DFT results

crystal, case, theory, remark, Arrhenius activation energy of the reaction from the adsorbed state (250 °C) [eV], log10 of the rate constant of the reaction from the adsorbed state in s⁻¹ (250 °C), log10 of the reverse rate constant in s⁻¹ (250 °C), log10 of the reaction probability per collision (250 °C)
methylated amorphous SiO2 with 2.8 × 10¹⁴ Si-CH3/cm² and 1.4 × 10¹⁴ OH/cm² (SiOCH model), "reaction C2H3O2* + H2O → AcOH + OH* at a full inhibitor layer of acetic acid (bound by AcOH + OH* → C2H3O2* + H2O; 0.7 per nm²), 1.45 nm² cell, gas at 10 Pa", transition-state theory on rev-vdW-DF2//r²SCAN+rVV10, r2SCAN+rVV10 missed its lab check on layers' densities and losses; one patch of a glass that a learned potential made; the slab may have a lower form, 0.39, 6.5, 7.8, -5.2